First-principles data

Crystal	Symmetry	Case	Method	Remark	p-projected spin magnetization within the atom's PAW sphere [electrons]
alpha-Al2O3	R-3c, #167	complex formed by a Ge substitutional on Al and a C substitutional on O, charge +1, spin 1, about C1 symmetry, nucleus: O with 4 Al at 1.86 to 2.04 Å, 2.57 Å from the atom with the most spin	DFT-HSE06	-	0.060
baddeleyite-type HfO2	-	complex formed by a Si substitutional on Hf and a F substitutional on O, charge 0, spin 1/2, on the O site with 3 Hf at a mean 2.08 Å, about C1 symmetry, nucleus: O with 1 Si at 1.68 Å and 2 Hf at 2.10 to 2.18 Å, 1.68 Å from the atom with the most spin	DFT-HSE06	-	0.035
wurtzite AlN	P63mc	Zr on Al's site, charge 0, spin 1/2, about Cs symmetry, nucleus: N with 3 Al at 1.87 Å and 1 Zr at 2.22 Å, 2.22 Å from the atom with the most spin	DFT-HSE06	-	0.005
monoclinic ZrO2	P21/c	Ge on Zr's site next to La on Zr's site, charge 0, spin 1/2, about C1 symmetry, nucleus: O with 1 Ge at 1.87 Å, 1 O at 2.15 Å, 1 Zr at 2.17 Å and 1 La at 2.52 Å, 2.15 Å from the atom with the most spin	DFT-HSE06	a lower, rearranged state exists	0.352